Compound  Space group  expt.  Method  Crystal density [g cm⁻³]  E_compound − E_competing phases [meV atom⁻¹]
MnLiF3  Pm-3m  -  r²SCAN+U  4.19  329
CoBr2  Pnnm  CoBr2 (hexagonal, P-3m1): density = 4.909 g/cm³ (298 K)  r²SCAN+U  4.93  69